Simulation summary

F substituting for one Si atom at a depth of 4.4 Å in Si-terminated tetragonal WSi<sub>2</sub>(112) | rev-vdW-DF2 | height of F relative to the top atomic plane of the clean surface: -4.13 Å | F displacement from the ideal lattice site: 0.54 Å | distance from the fluorine atom to its nearest tungsten neighbor: 2.14 Å | distance from the fluorine atom to its nearest silicon neighbor: 2.47 Å | net Bader charge of F: -0.77 e | maximum host-atom displacement: 0.23 Å
TS for inward diffusion of F at Mo(110), the most weakly bound atom of an adsorbed layer of 5.3 F atoms/nm² (3 per cell), with the others left on the surface, between its most stable site on the surface and that 2.15 to 4.3 Å deep | rev-vdW-DF2 (remark: the saddle leads to a state with another adatom moved) | height of F relative to the top atomic plane of the clean surface: -1.99 Å | distance from the fluorine atom to its nearest molybdenum neighbor: 1.99 Å | shortest distance from this fluorine atom to another fluorine atom of the layer: 3.62 Å | net Bader charge of F: -0.81 e
F in place of one Rh atom 0.2 Å below the Al/Rh-terminated RhAl(110) surface, F relaxes off the site | rev-vdW-DF2 | height of F relative to the top atomic plane of the clean surface: 1.08 Å | F displacement from the ideal lattice site: 1.96 Å | distance from the fluorine atom to its nearest aluminum neighbor: 1.90 Å | net Bader charge of F: -0.95 e | maximum host-atom displacement: 0.11 Å
F substituted for one Ta atom 0.6 Å beneath the N-terminated (10-11) surface of ε-TaN, F relaxes off the site | rev-vdW-DF2 (remark: metastable, as the impurity lies over 1 eV lower away from the site) | height of F relative to the top atomic plane of the clean surface: 0.51 Å | F displacement from the ideal lattice site: 2.21 Å | distance from the fluorine atom to its nearest tantalum neighbor: 1.93 Å | net Bader charge of F: -0.67 e | maximum host-atom displacement: 0.22 Å
F_Cu defect 1.2 Å below the Cu(110) surface, F relaxes off the site | rev-vdW-DF2 | height of F relative to the top atomic plane of the clean surface: 0.83 Å | F displacement from the ideal lattice site: 2.01 Å | distance from the fluorine atom to its nearest copper neighbor: 2.07 Å | net Bader charge of F: -0.73 e | maximum host-atom displacement: 0.23 Å
subsurface interstitial F under the Si-terminated tetragonal MoSi2(112) surface, the most weakly bound atom of an adsorbed layer of 4.8 F atoms/nm² (4 per cell), with the others left on the surface, most stable site 2.15 to 4.3 Å deep | rev-vdW-DF2 (remark: metastable, as a structure with a displaced host atom lies lower) | height of F relative to the top atomic plane of the clean surface: -5.00 Å | distance from the fluorine atom to its nearest silicon neighbor: 1.81 Å | distance from the fluorine atom to its nearest molybdenum neighbor: 2.14 Å | shortest distance from this fluorine atom to another fluorine atom of the layer: 7.15 Å | net Bader charge of F: -0.92 e
F in place of one Ti atom 4.0 Å below the Al-terminated Al3Ti(110) surface, F relaxes off the site | rev-vdW-DF2 | height of F relative to the top atomic plane of the clean surface: -3.40 Å | F displacement from the ideal lattice site: 1.36 Å | distance from the fluorine atom to its nearest aluminum neighbor: 1.93 Å | net Bader charge of F: -1.04 e | maximum host-atom displacement: 0.25 Å
Ru(0001) with one Ru atom 2.1 Å below the surface replaced by F | rev-vdW-DF2 | height of F relative to the top atomic plane of the clean surface: -2.76 Å | F displacement from the ideal lattice site: 0.71 Å | distance from the fluorine atom to its nearest ruthenium neighbor: 2.18 Å | net Bader charge of F: -0.66 e | maximum host-atom displacement: 0.07 Å
transition state for diffusion of F into the Si-terminated C54-TiSi2(111) surface, axes a < b < c, 1.5 F atoms/nm², between its most stable site up to 2.15 Å deep and that 2.15 to 4.3 Å deep | rev-vdW-DF2 (remark: the clean surface is partly reconstructed) | height of F relative to the top atomic plane of the clean surface: -2.40 Å | distance from the fluorine atom to its nearest silicon neighbor: 1.78 Å | distance from the fluorine atom to its nearest titanium neighbor: 1.95 Å | net Bader charge of F: -0.94 e
Al-terminated γ-TiAl(110) with one Ti atom replaced by F at a depth of 4.2 Å, indices of the four-atom cell, F relaxes off the site | rev-vdW-DF2 | height of F relative to the top atomic plane of the clean surface: -3.47 Å | F displacement from the ideal lattice site: 1.07 Å | distance from the fluorine atom to its nearest aluminum neighbor: 1.94 Å | distance from the fluorine atom to its nearest titanium neighbor: 2.18 Å | net Bader charge of F: -0.95 e | maximum host-atom displacement: 0.14 Å
Al/Sc-terminated Al<sub>3</sub>Sc(111) with F in a subsurface interstitial position, the most weakly bound atom of an adsorbed layer of 10.3 F atoms/nm² (9 per cell), with the others left on the surface, most stable site 2.15 to 4.3 Å deep | rev-vdW-DF2 | height of F relative to the top atomic plane of the clean surface: -4.40 Å | distance from the fluorine atom to its nearest aluminum neighbor: 1.96 Å | distance from the fluorine atom to its nearest scandium neighbor: 2.26 Å | shortest distance from this fluorine atom to another fluorine atom of the layer: 6.11 Å | net Bader charge of F: -1.12 e
F in place of one Co atom 0.1 Å below the Co/Si-terminated CoSi(100) surface, F relaxes off the site | rev-vdW-DF2 (remark: metastable, as the impurity lies lower away from the site) | height of F relative to the top atomic plane of the clean surface: 1.12 Å | F displacement from the ideal lattice site: 1.84 Å | distance from the fluorine atom to its nearest silicon neighbor: 1.70 Å | net Bader charge of F: -0.87 e | maximum host-atom displacement: 0.28 Å